Computed values

Formula & Case & Functional & Remark & Result \\
\hline
bare NiAl(110) & O atom (in CO; bonded to C) of reacted W(CO)6 (split into C5O5W (on Al and Ni) and CO (on Ni)), coverage 1.08 per nm² & r²SCAN ΔSCF on r²SCAN+rVV10 geometries & its lab check passed, but had no case like this; other products may be lower & O 1s BE (vs. E_F, one-point calibration to experiment) 532.33 eV \\
OH-terminated 4H-SiC(0001) (one OH per surface Si atom) & surface O atom (bonded to Si; accepting an H bond from N, accepting 2 H bonds from O; level with the adsorbate-free surface's top heavy atom) beside reacted Zr(NMe2)4 (turned into C8H26N4Zr (with H2 from the slab, on O)), θ = 1.02 nm⁻² & r²SCAN ΔSCF on r²SCAN+rVV10 geometries & its lab check passed, but had no case like this; an idealized termination; other products may be lower & O 1s BE (vs. E_vac of the adsorbate-free surface, one-point calibration to experiment) 533.98 eV \\
SiO2 (amorphous, dried, strained and exposed Si, free OH: 1.4/nm²) & surface O atom (bonded to Si, and to Ga of the adsorbate; 0.8 Å below the adsorbate-free surface's top heavy atom) beside reacted GaEt3 (split into C4H10Ga (on O) and C2H5 (on Si)), θ = 0.69 nm⁻² & PBEsol ΔSCF on r²SCAN+rVV10 geometries & its lab check passed, but had no case like this; one small patch, and a learned potential made the glass; the surface is metastable, as it has a lower form; other products may be lower & O 1s BE (vs. E_vac of the adsorbate-free surface, one-point calibration to experiment) 536.53 eV; O 1s binding energy shift relative to the substrate peak -1.65 eV \\
adsorbate-free β-Si3N4(0001) & O atom (bonded to C, and to Si of the surface; accepting an H bond from O) of intact adsorbed acetylacetone (enol), θ = 0.67 nm⁻² & HSE06 ΔSCF on r²SCAN+rVV10 geometries & its lab check passed, but had no case like this; the surface is metastable, as it has a lower form; at best metastable, as a reacted form is lower & O 1s BE (vs. E_vac of the adsorbate-free surface, one-point calibration to experiment) 538.05 eV \\